O-substituted zinc blende Al₀.₇₅Sc₀.₂₅N, 12.5% on anion sites, with 4.17% of cation sites vacant to compensate, stress-free, one quasi-random Al34Sc12N42O6 cell
functional: r²SCAN+rVV10
remark: not checked against measurements
energy referenced to the wurtzite polymorph: 112.5 meV per formula unit

amorphous SiO₂ film surface with an areal OH density of 4.1/nm², reaction Mo(CO)6 → Mo(CO)5* + CO at a full inhibitor layer of acetic acid (bound by AcOH + OH* → C2H3O2* + H2O; 3.4 per nm²), 1.45 nm² cell, gas at 10 Pa
functional: transition-state theory on r²SCAN+rVV10
remark: not checked against measurements; one patch of a glass that a learned potential made; the slab has a lower form; with estimated vibrations
log10(r_net / s⁻¹) per site at 150 °C, competing reactions neglected: -9.8
log10(r_net / s⁻¹) per site at 250 °C, competing reactions neglected: -8.0
log10(r_net / s⁻¹) per site at 350 °C, competing reactions neglected: -6.7

the aqueous equilibrium [Sc(NH3)(H2O)7]³⁺ ⇌ [Sc(NH3)(OH)(H2O)4]²⁺ + 2 H2O + H⁺
functional: LC-ωPBE-D3(BJ)/SMD//B3LYP-D4 with no outer waters and a literature proton hydration energy
remark: the same calculation in ωB97M-V/SMD missed its lab check; the method's mean absolute error on like measurements is 4.1 log units
acid dissociation exponent at 25 °C: -3.6

Ir/Ir(111), single adatom at a B-type step with alternating Ir and Ta edge atoms
functional: transition-state theory on PBEsol with r²SCAN+rVV10's prefactor
remark: the same calculation in r2SCAN+rVV10 missed its lab check on barriers; the added element's arrangement is assumed
hop frequency per pathway for crossing the descending step at 25 °C: 11000 s⁻¹
hop frequency per pathway for crossing the descending step at 100 °C: 510000 s⁻¹
hop frequency per pathway for crossing the descending step at 250 °C: 3.9e+07 s⁻¹
hop frequency per pathway for crossing the descending step at 400 °C: 4.4e+08 s⁻¹

Os (P6₃/mmc), isolated [10-10] wire in vacuum, 1.65 nm in diameter,, 72 atoms per repeat
functional: RPBE on rescaled r²SCAN geometries
DOS at EF: 0.970 states/(eV atom)

cyclo[CH(SiH₃)CHCHCHCH]/TiSi(210) (Si termination, b < c < a)
functional: r²SCAN+rVV10//rev-vdW-DF2
remark: the same calculation in rev-vdW-DF2 missed its lab check
ΔE_ads (negative for stable adsorption): -1.77 eV
ΔEf (vs. SiH₄(g), CH₄(g), H₂(g)): 4.99 eV

germanium interstitial in amorphous Al₂O₃, charge 0, mean over cells' lowest sites
functional: r²SCAN
remark: not checked against measurements; a learned potential made the glass
solution energy with bulk germanium as the reference state: 2.95 eV
E_sol (ref. free Ge atom): -0.93 eV

gas-phase reaction InH2(NEt2) → InH2(NHEt) + C2H4
functional: transition-state theory on CCSD(T)//PBE0-D3(BJ)
remark: not checked against measurements
common logarithm of the unimolecular rate coefficient in the high-pressure limit (s⁻¹), 200 °C: -16.8
common logarithm of the unimolecular rate coefficient in the high-pressure limit (s⁻¹), 300 °C: -11.5
common logarithm of the unimolecular rate coefficient in the high-pressure limit (s⁻¹), 400 °C: -7.7

gaseous IrF2Cl⁺, cation of: chlorodifluoroiridium
functional: ωB97M-V//ωB97X-D3(BJ)
remark: a ground state's spin is unsure
GS spin multiplicity: 4

bare Mo(110), MoO2Cl2 adsorbed on a full inhibitor layer of butyl(dimethylamino)dimethylsilane (bound by SiMe2(nBu)(NMe2) → SiC8H20N* + ½ H2; 2.0 per nm²), less one molecule per cell,, 1.54 nm² cell, gas at 10 Pa
functional: transition-state theory on rev-vdW-DF2//r²SCAN+rVV10
remark: not checked against measurements; with estimated vibrations
log10 θ_mol,eq (fractional, non-reactive) at 400 °C: 0.0

bare RuAl (110) substrate, C atom (bonded to O and Co; one of 3 alike) of intact adsorbed dicobalt hexacarbonyl tert-butylacetylene, coverage 1.00 per nm²
functional: RPBE ΔSCF on r²SCAN+rVV10 geometries
remark: its lab check passed, but had no case like this; at best metastable, as a reacted form is lower
C 1s XPS peak position on a Fermi-referenced binding-energy scale calibrated with one measured line: 286.18 eV

MgO (Fm-3m), Sc incorporated on the Mg sublattice (Sc_Mg), charge +1, no free-carrier scattering, 1e20 defects/cm³
functional: PBEsol (partly with r²SCAN force constants) + T-matrix and Boltzmann transport
remark: the same calculation in r2SCAN missed its lab check on dopants that give free carriers
phonon thermal conductivity at 300 K with the defect's mass mismatch but unchanged force constants: 49.3 W/(m·K)

the aqueous cleavage of the Si-O bond of Si(OH)F2-OSiH3 (a cluster model of SiO2) by HF2⁻, 4 further explicit waters, etchant at 1 mol/L, associative path
functional: LC-ωPBE-D3(BJ)/SMD//B3LYP-D4
remark: this method missed its lab check
G(reactant complex) − G(separated reactants) at 25 °C: 20.6 kJ mol⁻¹
ΔG_TS1 vs. isolated reactants (Si–F bond making plus 2 H transfers, T = 25 °C): 30.1 kJ mol⁻¹
free-energy difference at 25 °C (first intermediate, an adduct, minus separated reactants): -3.6 kJ mol⁻¹
G_rel of the second TS (H transfer and Si–F bond formation, 25 °C, zero at the isolated reactants): 29.0 kJ mol⁻¹
ΔG(IM2) relative to isolated reactants (adduct, T = 25 °C): 10.7 kJ mol⁻¹
Gibbs energy of the third reaction intermediate (adduct) minus the summed Gibbs energies of the individual reactants at 25 °C: 2.5 kJ mol⁻¹

amorphous hydrogenated silicon nitride (SiN:H) with 20 atomic percent hydrogen (simulation cell Si₄₄N₆₂H₂₆), reaction Si-N + H2S → Si-SH + H-N of one molecule with one Si-N bond, mean over 3 typical bonds
functional: rev-vdW-DF2 on r²SCAN+rVV10 geometries
remark: the same calculation in r2SCAN+rVV10 missed its lab check on reaction energies; the glass is a bond-switching model; many such bonds gave no path; at some sites the attacked bond doesn't fully break; at some sites it includes a lasting rearrangement of the glass
reaction energy relative to the gas-phase molecule and the pristine glass (negative = exothermic): 2.09 eV

rearranged form of fluorinated wurtzite ZnO(10-10), with F, after replacing 4.5 O per nm² by 2 F each, reaction O(surface) + F2(g) → 2 F(surface) + 1/2 O2(g), 1.34 nm² cell
functional: r²SCAN+rVV10
remark: not checked against measurements; a rebuilt layer, which a real surface needn't reach
cumulative average reaction energy up to this coverage, starting from zero: -4.65 eV

zinc-blende Ge₀.₅Si₀.₅, Gd incorporated on the Si sublattice (Gd_Si)
functional: r²SCAN
net atomic charge of Gd from Bader analysis, defect charge state +1: 1.47 e
net atomic charge of Gd from Bader analysis, defect charge state 0: 1.50 e
net atomic charge of Gd from Bader analysis, defect charge state -1: 1.53 e

SiO2 on Si(001) under 1.5% biaxial compression, Si atom (bonded to 4 Si at 2.33 to 2.34 Å; 8.9 Å into the Si from the interface) in a stack
functional: PBEsol ΔSCF on HSE06 geometries
remark: atoms' shifts narrowly missed their lab check; one small model of the interface; the frozen core made Si's shifts 12% too large in test molecules
Si 2p chemical shift from the average binding energy in the bulk-like region of the elemental Si: -0.01 eV
initial-state ΔBE(Si 2p) vs. mean line in the Si interior: -0.01 eV
final-state contribution to the Si 2p core-level shift relative to the mean line inside the silicon: 0.00 eV

gas-phase dissociative ionization e⁻ + VO(OMe)2 → VO(OMe)⁺ + OCH3 + 2 e⁻
functional: PBE0-D3(BJ)//ωB97X-D3(BJ)
remark: not checked against measurements
0 K thermochemical limit for the reaction: 11.83 eV

thermal-mode ALD of IrAl, step 1 IrH(PF₃)₄, step 2 AlCl₃, step 3 H₂, on the IrAl(110) growth surface with both Al and Ir in the terminating layer, doses: 10 Pa for 2 s then 100 Pa for 10 s then 100 Pa for 10 s, with 5 s purges
functional: a mean-field microkinetic model on RPBE//rev-vdW-DF2 (worse than guessing on published processes)
remark: this model missed its lab check; growth from the precursor alone may be false; no growth of IrAl; that may be false, as this functional puts deposition too far uphill
net growth per cycle (GPC) of Al at 100 °C: 0.00 atoms/nm²
net growth per cycle (GPC) of Ir at 100 °C: 0.00 atoms/nm²
net growth per cycle (GPC) of Al at 200 °C: 0.00 atoms/nm²
net growth per cycle (GPC) of Ir at 200 °C: 0.00 atoms/nm²
net growth per cycle (GPC) of Al at 300 °C: 0.00 atoms/nm²
net growth per cycle (GPC) of Ir at 300 °C: 0.00 atoms/nm²

wurtzite GaN with 41.7% Gd on the cation sublattice, stress-free, one quasi-random Ga28Gd20N48 cell, uniform polarization reversal through the layered hexagonal structure
functional: r²SCAN
remark: the same calculation in r2SCAN+rVV10 missed its lab check; real films switch at far lower fields
forward-switching intrinsic Ec, from the steepest gradient of the energy–polarization path: 31.6 MV/cm
Ec (intrinsic, max. path slope, backward): 31.0 MV/cm

low-density amorphous InGaZnO₄ (4.75 g/cm³), In atom (neighbours O at 2.05, 2.15, 2.15, 2.17 and 2.18 Å; nearest metal Ga at 3.07 Å; 3.03 Å from the defect) at an O vacancy holding one H (charge 0; as H on metal; the missing O was bonded to 2 In, 1 Ga and 1 Zn; nearest metals Zn at 2.0 Å, Ga at 2.2 Å, In at 2.6 Å, In at 2.9 Å and Ga at 3.2 Å)
functional: r²SCAN
remark: a learned potential made the glass; this form is never the stable one in HSE06
l = 0 component of the spin population in the atom's PAW augmentation sphere: 0.002 electrons
p-projected spin density integrated over the atomic PAW sphere: -0.001 electrons
d-projected spin population within the atomic PAW sphere: 0.000 electrons

TiN(111), with a full layer of O in the places of the next N, and H on one O in three, reaction O-H* + RuO4 → O* and (RuO4·H)*, 0.93 nm² cell
functional: r²SCAN+rVV10
remark: not checked against measurements
reaction energy to the adsorbed products, relative to the separated reactants: -4.55 eV

BH₂ on the (111) surface of rhodium precovered with 4.0 chlorine atoms per nm², 1.01 nm² cell
functional: r²SCAN+rVV10//rev-vdW-DF2
remark: the same calculation in rev-vdW-DF2 missed its lab check on clean surfaces; the slab's lower magnetic state isn't used
formation energy relative to BH₃(g) and H₂(g): -2.28 eV
weakening of adsorption relative to the clean surface (positive if weaker): 0.25 eV

(001)Si/Si₄O₅N₂ structure, N atom (bonded to 2 Si at 1.63 Å with an angle of 116°; 0.0 Å from the defect's centre; 3.8 Å into the amorphous Si4O5N2 from the interface) at an N dangling bond (backed by two Si) (charge -1; 3.8 Å into the amorphous Si4O5N2 from the interface) in a stack
functional: r²SCAN ΔSCF on HSE06 geometries
remark: atoms' shifts narrowly missed their lab check; one small model of the interface
nitrogen 1s binding energy minus its average over the interior of the amorphous Si₄O₅N₂ lacking the defect: -3.38 eV